Calculated properties

| compound | space group | method | result |
|---|---|---|---|
| Rb2LaF6 | P-62m | DFT-r2SCAN | imaginary part of the interband dielectric function at 3 eV 0.00; imaginary part of the interband dielectric function at 5 eV 0.00 |
| CaLa2O2 | I4/mmm | r²SCAN+rVV10 | imaginary part of the interband dielectric function at 3 eV 1.6; imaginary part of the interband dielectric function at 5 eV 2.7 |
| Mg8Ag2Sn | C2/m | DFT-r2SCAN | imaginary part of the interband dielectric function at 0.5 eV 143; imaginary part of the interband dielectric function at 0.75 eV 81; imaginary part of the interband dielectric function at 1 eV 52; imaginary part of the interband dielectric function at 1.25 eV 40; imaginary part of the interband dielectric function at 1.5 eV 31; imaginary part of the interband dielectric function at 2 eV 17 |
| LaMg2SnGe | I4mm | DFT-r2SCAN | imaginary part of the interband dielectric function at 3 eV 15; imaginary part of the interband dielectric function at 5 eV 7.9 |
| Nb4Ru4Ir5 | I4/m | DFT-r2SCAN | imaginary part of the interband dielectric function at 3 eV 30; imaginary part of the interband dielectric function at 5 eV 13 |
| Cu2ZnAl | P4/mmm | DFT-r2SCAN | imaginary part of the interband dielectric function at 0.5 eV 27; imaginary part of the interband dielectric function at 0.75 eV 33; imaginary part of the interband dielectric function at 1 eV 11; imaginary part of the interband dielectric function at 1.25 eV 8.7; imaginary part of the interband dielectric function at 1.5 eV 7.6; imaginary part of the interband dielectric function at 2 eV 25 |
| MnRhSi | P-62m | DFT-r2SCAN | imaginary part of the interband dielectric function at 3 eV 19; imaginary part of the interband dielectric function at 5 eV 8.1 |
| Zr2Fe3Co | R-3m | DFT-r2SCAN | imaginary part of the interband dielectric function at 3 eV 20; imaginary part of the interband dielectric function at 5 eV 9.5 |
| KPb2Cl6 | P42/mnm | r²SCAN+rVV10 | imaginary part of the interband dielectric function at 3 eV 0.99; imaginary part of the interband dielectric function at 5 eV 3.3 |
| Mg9InGa2 | P4/mmm | DFT-r2SCAN | imaginary part of the interband dielectric function at 0.5 eV 56; imaginary part of the interband dielectric function at 0.75 eV 31; imaginary part of the interband dielectric function at 1 eV 38; imaginary part of the interband dielectric function at 1.25 eV 53; imaginary part of the interband dielectric function at 1.5 eV 38; imaginary part of the interband dielectric function at 2 eV 17 |
| SrAl2Sn2 | P-3m1 | DFT-r2SCAN | imaginary part of the interband dielectric function at 3 eV 23; imaginary part of the interband dielectric function at 5 eV 6.1 |
| La4CoRu3Si4 | P-4m2 | DFT-r2SCAN | imaginary part of the interband dielectric function at 0.5 eV 26; imaginary part of the interband dielectric function at 0.75 eV 27; imaginary part of the interband dielectric function at 1 eV 26; imaginary part of the interband dielectric function at 1.25 eV 24; imaginary part of the interband dielectric function at 1.5 eV 17; imaginary part of the interband dielectric function at 2 eV 17 |
| Ba4YBi3O12 | Im-3m | DFT-r2SCAN | imaginary part of the interband dielectric function at 0.5 eV 3.9; imaginary part of the interband dielectric function at 0.75 eV 1.3; imaginary part of the interband dielectric function at 1 eV 0.59; imaginary part of the interband dielectric function at 1.25 eV 0.48; imaginary part of the interband dielectric function at 1.5 eV 0.85; imaginary part of the interband dielectric function at 2 eV 1.8 |
| Pt2Ag2Au3 | C2/m | DFT-r2SCAN | imaginary part of the interband dielectric function at 0.5 eV 70; imaginary part of the interband dielectric function at 0.75 eV 37; imaginary part of the interband dielectric function at 1 eV 28; imaginary part of the interband dielectric function at 1.25 eV 24; imaginary part of the interband dielectric function at 1.5 eV 23; imaginary part of the interband dielectric function at 2 eV 18 |
| Mn2NiSi | F-43m | DFT-r2SCAN | imaginary part of the interband dielectric function at 0.5 eV 32; imaginary part of the interband dielectric function at 0.75 eV 30; imaginary part of the interband dielectric function at 1 eV 29; imaginary part of the interband dielectric function at 1.25 eV 27; imaginary part of the interband dielectric function at 1.5 eV 17; imaginary part of the interband dielectric function at 2 eV 13 |
| Ra2PdO4 | I4/mmm | DFT-r2SCAN | imaginary part of the interband dielectric function at 0.5 eV 0.87; imaginary part of the interband dielectric function at 0.75 eV 1.9; imaginary part of the interband dielectric function at 1 eV 4.3; imaginary part of the interband dielectric function at 1.25 eV 3.0; imaginary part of the interband dielectric function at 1.5 eV 3.3; imaginary part of the interband dielectric function at 2 eV 2.9 |